First-principles data

r2SCAN on HSE06 geometries run on monoclinic hafnium(IV) oxide, (W(Hf)–V(O)) defect complex, charge -1, spin 3/2, on the O site with 3 Hf at a mean 2.08 Å, about C1 symmetry, nucleus: Hf with 7 O at 2.07 to 2.27 Å, 3.51 Å from the atom with the most spin (remark: hardly checked against measurements for such a metal; the isotropic part lacks core polarization) finished: isotropic hyperfine coupling constant of ¹⁷⁷Hf = 3.98 MHz, ¹⁷⁷Hf dipolar HFC A_dip (A∥ = A_iso + 2A_dip) = 0.31 MHz